DFT results

Q: What does PBEsol on r2SCAN+rVV10 geometries give for a periodic (001) heterostructure of alternating CaTiO3 and CaHfO3 perovskite layers ((m, n) = (1, 1) cation planes, stress σ = 0, SG P21, apc ≤ bpc) (remark: not checked against measurements)?
A: The mean Ca Born charge Z* parallel to a is 2.40 e, the mean Born charge of calcium in the b direction is 2.46 e, the avg. Ca Born effective charge (BEC, cc component) is 2.44 e, the mean Ti Born charge Z* parallel to a is 6.22 e, the mean Born charge of titanium in the b direction is 6.16 e and the avg. Ti Born effective charge (BEC, cc component) is 5.81 e.